First-principles data

Within HSE06 (relaxed in HSE06), N on O's site in amorphous In-Ga oxide (In:Ga = 2:1) (at an O site originally bonded to Ga at 1.85 Å, In at 2.07 Å, In at 2.11 Å) (remark: a learned potential made the glass; not checked against measurements, and a related check on crystals missed; one site in one model; may include the glass's own relaxation) is found to have a (+/0) thermodynamic transition level below the conduction band edge of 1.23 eV, a (0/-) thermodynamic transition level below the conduction band edge of 0.59 eV, a (+/-) thermodynamic transition level above the valence band edge of 1.68 eV, a (+/0) thermodynamic transition level above the valence band edge of 1.36 eV and a (0/-) thermodynamic transition level above the valence band edge of 2.00 eV.
Within DD-PBE0, O_i in amorphous InGaZnO4 (at a site where it rests at charge 0 as a peroxide ion, with O bonded to Ga at 1.95 Å, In at 2.29 Å, and O bonded to Ga at 1.90 Å, Zn at 1.97 Å) (remark: a learned potential made the glass; not checked against measurements, and a related check on crystals missed; a single hole may be bound too weakly; one site in one model) is found to have a (0/-) thermodynamic transition level below the conduction band edge of 0.62 eV, a (-/2-) thermodynamic transition level below the conduction band edge of 1.89 eV, a (0/-) thermodynamic transition level above the valence band edge of 2.81 eV and a (-/2-) thermodynamic transition level above the valence band edge of 1.54 eV.
a single N-for-O substitution in an amorphous oxide with cation composition In:Ga:Zn = 1:1:2 (fourfold O site in the pristine host, with Ga at 1.88 Å and Zn at 2.02, 2.07 and 2.08 Å) was studied in r2SCAN meta-GGA (remark: a learned potential made the glass; not checked against measurements, and a related check on crystals missed; the RPA puts such levels lower in energy; one site in one model; may include the glass's own relaxation; includes a lasting rearrangement of the glass), where its (+/-) thermodynamic transition level below the conduction band edge equals 1.36 eV.
h-BN (monolayer, free-standing), defect: P_N was studied in HSE06 hybrid DFT (remark: the electrons may not be bound; the conduction band edge is a weakly bound state; such values missed their lab check), where its (0/-) thermodynamic transition level below the conduction band edge equals -0.31 eV.
Within r2SCAN meta-GGA, substitutional N on the O site in amorphous In-Zn-O (In:Zn = 1:3) (site: O, original first shell: 3 Zn at 1.95/2.00/2.03 Å + 1 In at 2.05 Å) (remark: a learned potential made the glass; not checked against measurements, and a related check on crystals missed; a single hole may be bound too weakly; one site in one model) is found to have a (+/0) thermodynamic transition level below the conduction band edge of 0.66 eV, a (0/-) thermodynamic transition level below the conduction band edge of 0.49 eV, a (+/0) thermodynamic transition level above the valence band edge of 0.21 eV and a (0/-) thermodynamic transition level above the valence band edge of 0.38 eV.
O interstitial in amorphous In-Zn-O (In:Zn = 1:5) (site-averaged) was studied in r2SCAN meta-GGA (remark: a learned potential made the glass; not checked against measurements, and a related check on crystals missed; the RPA puts such levels lower in energy), where its (0/2-) thermodynamic transition level below the conduction band edge equals 0.56 eV.
substitutional N on the O site in amorphous In-Ga-O (In:Ga = 1:5) (in place of an O atom that had three Ga nearest neighbors at 1.84, 1.84 and 1.92 Å) was studied in HISS (remark: a learned potential made the glass; not checked against measurements, and a related check on crystals missed; a single hole may be bound too weakly; one site in one model; includes a lasting rearrangement of the glass), where its (+/0) thermodynamic transition level below the conduction band edge equals 1.56 eV and its (+/0) thermodynamic transition level above the valence band edge equals 2.70 eV.